## isolated Pt adatom at the A-type step (square microfacet) of Ir(111)
transition-state theory on PBEsol with r2SCAN+rVV10's prefactor results
remark: the same calculation in r2SCAN+rVV10 missed its lab check on barriers
single-path rate of adatom descent at the step via the hopping mechanism at 25 °C: 400000 s⁻¹
single-path rate of adatom descent at the step via the hopping mechanism at 100 °C: 8.4e+06 s⁻¹
single-path rate of adatom descent at the step via the hopping mechanism at 250 °C: 2.7e+08 s⁻¹
single-path rate of adatom descent at the step via the hopping mechanism at 400 °C: 1.9e+09 s⁻¹